As-substituted 2H-WSe2 (P63/mmc, 6.25% of the Se sublattice, 2.0×10²¹ dopants/cm³), bulk layered material, neutral dopants in a periodic supercell, r2SCAN+rVV10 lattice constants of the pristine host | r2SCAN on r2SCAN+rVV10 geometries (remark: the same calculation in HSE06 missed its lab check) | change in conductivity effective mass on including SOC (pristine host, rigid-band model, same hole density) 9 %
Si (Fd-3m) with Al on 0.781% of the Si sites (3.9×10²⁰ cm⁻³), periodic array of neutral dopants, at the undoped r2SCAN lattice | DFT-r2SCAN (remark: the same calculation in HSE06 missed its lab check) | change in conductivity effective mass on including SOC (pristine host, rigid-band model, same hole density) 3 %
monoclinic β-Ga2O3 (C2/m) with 8.33% of the Ga atoms replaced by Ti (3.2×10²¹ cm⁻³), periodic array of neutral dopants, site beside 6 O, at the undoped r2SCAN lattice | DFT-r2SCAN (remark: the same calculation in HSE06 missed its lab check; dopant states pin the Fermi level, so the carrier count is an estimate) | [m_opt(SOC) − m_opt(no SOC)]/m_opt(no SOC) for the rigid-band pristine host with the same number of electrons 0.0 %
SiGe (space group F-43m) doped with 3.7×10²⁰ cm⁻³ P occupying 1.56% of the Ge sublattice, ordered alloy, periodically repeated neutral dopants, lattice constants fixed at the undoped r2SCAN values | DFT-r2SCAN (remark: the same calculation in HSE06 missed its lab check) | [m_opt(SOC) − m_opt(no SOC)]/m_opt(no SOC) for the rigid-band pristine host with the same number of electrons 0.0 %
3C-SiC (F-43m) with P on 3.7% of the Si sites (1.8×10²¹ cm⁻³), periodic array of neutral dopants, at the undoped r2SCAN lattice | DFT-r2SCAN (remark: the same calculation in HSE06 missed its lab check) | [m_opt(SOC) − m_opt(no SOC)]/m_opt(no SOC) for the rigid-band pristine host with the same number of electrons 0.0 %
InAs (space group F-43m) doped with 5.6×10²⁰ cm⁻³ Te occupying 3.12% of the As sublattice, ordered neutral dopants, lattice constants fixed at pristine r2SCAN+rVV10 values | DFT-r2SCAN (remark: the same calculation in HSE06 missed its lab check) | [m_opt(SOC) − m_opt(no SOC)]/m_opt(no SOC) for the rigid-band pristine host with the same number of electrons 0.0 %
4H-SiC (P63mc) with Sb on 2.08% of the Si sites (1.0×10²¹ cm⁻³), periodic array of neutral dopants, site beside 4 C (hexagonal), at the undoped r2SCAN lattice, site symmetry 3m | DFT-r2SCAN (remark: the same calculation in HSE06 missed its lab check; another form is close in energy, and other methods may prefer it) | [m_opt(SOC) − m_opt(no SOC)]/m_opt(no SOC) for the rigid-band pristine host with the same number of electrons 0.0 %
P63mc ZnO containing 2.6×10²¹ cm⁻³ of La_Zn substitutional defects (6.25% of Zn sites), periodic dopants in charge state q = 0, undoped lattice parameters from r2SCAN | DFT-r2SCAN (remark: the same calculation in HSE06 missed its lab check) | [m_opt(SOC) − m_opt(no SOC)]/m_opt(no SOC) for the rigid-band pristine host with the same number of electrons 0.0 %
SiGe (space group F-43m) doped with 2.2×10²⁰ cm⁻³ B occupying 0.926% of the Si sublattice, ordered alloy, periodically repeated neutral dopants, lattice constants fixed at the undoped r2SCAN values | DFT-r2SCAN (remark: the same calculation in HSE06 missed its lab check) | change in conductivity effective mass on including SOC (pristine host, rigid-band model, same hole density) 18 %
ZnO (P63mc) with Mo on 2.78% of the Zn sites (1.2×10²¹ cm⁻³), periodic array of neutral dopants, at the undoped r2SCAN lattice, site symmetry 3m | DFT-r2SCAN (remark: the same calculation in HSE06 missed its lab check) | [m_opt(SOC) − m_opt(no SOC)]/m_opt(no SOC) for the rigid-band pristine host with the same number of electrons 0.0 %
SiGe (F-43m) with Sb on 0.926% of the Si sites (2.2×10²⁰ cm⁻³), ordered alloy, periodic array of neutral dopants, at the undoped r2SCAN lattice | DFT-r2SCAN (remark: the same calculation in HSE06 missed its lab check) | [m_opt(SOC) − m_opt(no SOC)]/m_opt(no SOC) for the rigid-band pristine host with the same number of electrons -1 %
GaAs (space group F-43m) doped with 3.4×10²⁰ cm⁻³ Si occupying 1.56% of the Ga sublattice, periodic dopants in charge state q = 0, undoped lattice parameters from r2SCAN | DFT-r2SCAN (remark: the same calculation in HSE06 missed its lab check) | [m_opt(SOC) − m_opt(no SOC)]/m_opt(no SOC) for the rigid-band pristine host with the same number of electrons 1 %
molybdenum-doped SnO2 (P42/mnm) with [Mo_Sn] = 8.6×10²⁰ cm⁻³ (3.12% of that sublattice), periodic dopants in charge state q = 0, undoped lattice parameters from r2SCAN | DFT-r2SCAN (remark: the same calculation in HSE06 missed its lab check; dopant states pin the Fermi level, so the carrier count is an estimate) | [m_opt(SOC) − m_opt(no SOC)]/m_opt(no SOC) for the rigid-band pristine host with the same number of electrons 0.0 %
B-doped Si3Ge (P-4m2, 1.5×10²¹ cm⁻³, 4.17% of Si sites substituted), ordered alloy, periodic array of neutral dopants, site beside 4 Si, at the undoped r2SCAN lattice, site symmetry -42m | DFT-r2SCAN (remark: the same calculation in HSE06 missed its lab check; another form is close in energy, and other methods may prefer it) | change in conductivity effective mass on including SOC (pristine host, rigid-band model, same hole density) 2 %
bulk GaAs (F-43m) in which Si substitutes for 6.25% of the As (N_Si = 1.4×10²¹ cm⁻³), periodic dopants in charge state q = 0, undoped lattice parameters from r2SCAN | DFT-r2SCAN (remark: the same calculation in HSE06 missed its lab check) | change in conductivity effective mass on including SOC (pristine host, rigid-band model, same hole density) 17 %
MoSe2 (2H polytype, P63/mmc) containing 3.2×10²⁰ V atoms per cm³ on 2% of its Mo lattice sites, bulk layered material, neutral dopants in a periodic supercell, r2SCAN+rVV10 lattice constants of the pristine host | r2SCAN on r2SCAN+rVV10 geometries (remark: the same calculation in HSE06 missed its lab check) | change in conductivity effective mass on including SOC (pristine host, rigid-band model, same hole density) -1 %